First-principles data

* clean TiN(100), (cyclopentadienyl)tris(dimethylamido)zirconium adsorbed on a full inhibitor layer of butanethiol (bound by BuSH → C4H9S* + ½ H2; 5.6 per nm²), less one molecule per cell,, cell footprint 1.78 nm², gas pressure set to 10 Pa: transition-state theory on r²SCAN+rVV10 (remark: not checked against measurements; its electronic state is in doubt; the reference layer relaxed to a lower form; with estimated vibrations) log10 of the equilibrium fractional coverage by the intact molecule, ignoring reactions (250 °C) -9.8
* a-SiO2 with a surface OH coverage of 4.1 per nm², dicarbonyl(cyclopentadienyl)cobalt adsorbed on a full inhibitor layer of bis(dimethylamino)dimethylsilane (bound by SiMe2(NMe2)2 + H* → SiC4H12N* + C2H7N; 2.1 per nm²), cell footprint 1.45 nm², gas pressure set to 10 Pa: transition-state theory on optB88-vdW//r²SCAN+rVV10 (remark: not checked against measurements; one patch of a glass that a learned potential made; the slab has a lower form; with estimated vibrations) log10 of the equilibrium fractional coverage by the intact molecule, ignoring reactions (250 °C) -5.9
* bare Cu(111) surface, Si(NCO)4 adsorbed on a full inhibitor layer of aniline (bound by aniline → C6H6N* + ½ H2; 5.4 per nm²), cell footprint 1.48 nm², gas pressure set to 10 Pa: transition-state theory on rev-vdW-DF2//r²SCAN+rVV10 (remark: not checked against measurements; with estimated vibrations) log10 of the equilibrium fractional coverage by the intact molecule, ignoring reactions (250 °C) -11.0
* bare W(110), (cyclopentadienyl)tris(dimethylamido)hafnium adsorbed on a full inhibitor layer of butyltrihydroxysilane (bound by Si(nBu)(OH)3 → SiC4H11O3* + ½ H2; 5.4 per nm²), 1.48 nm² cell, gas at 10 Pa: transition-state theory on optB88-vdW//r²SCAN+rVV10 (remark: not checked against measurements; with estimated vibrations) log10 of the equilibrium fractional coverage by the intact molecule, ignoring reactions (250 °C) -8.7
* amorphous HfO2 surface with 6.7 F atoms per nm², bis(cyclopentadienyl)ruthenium adsorbed, cell footprint 1.19 nm², gas pressure set to 10 Pa: transition-state theory on ωB97M-V//r²SCAN+rVV10 (remark: not checked against measurements; one patch of a glass that a learned potential made; the slab has a lower form) log10 of the equilibrium fractional coverage by the intact molecule, ignoring reactions (250 °C) -2.1
* bare Ru(0001), tris(acetylacetonato)ruthenium adsorbed on a full inhibitor layer of (dimethylamino)trimethylsilane (bound by SiMe3(NMe2) → SiC5H14N* + ½ H2; 1.9 per nm²), 1.57 nm² cell, gas at 10 Pa: transition-state theory on rev-vdW-DF2//r²SCAN+rVV10 (remark: not checked against measurements; with estimated vibrations) log10 of the equilibrium fractional coverage by the intact molecule, ignoring reactions (250 °C) -8.5
* bare Mo(110) surface, (tert-butylimido)tris(dimethylamido)tantalum adsorbed on a full inhibitor layer of aniline (bound by aniline → C6H6N* + ½ H2; 2.6 per nm²), less one molecule per cell,, cell footprint 1.54 nm², gas pressure set to 10 Pa: transition-state theory on optB88-vdW//r²SCAN+rVV10 (remark: not checked against measurements; its electronic state is in doubt; with estimated vibrations) log10 of the equilibrium fractional coverage by the intact molecule, ignoring reactions (250 °C) -4.9
* β-Si3N4(0001) with 6.0 OH and 6.0 NH per nm², carrying the product of O-H* + Mo(NtBu)2(NMe2)2 → O-Mo(NtBu)2(NMe2)* + HNMe2, H2 adsorbed, 1.50 nm² cell, gas at 10 Pa: transition-state theory on rev-vdW-DF2//r²SCAN+rVV10 (remark: not checked against measurements; the precursor's own reaction is doubtful; the slab has a lower form) log10 of the equilibrium fractional coverage by the intact molecule, ignoring reactions (250 °C) -7.4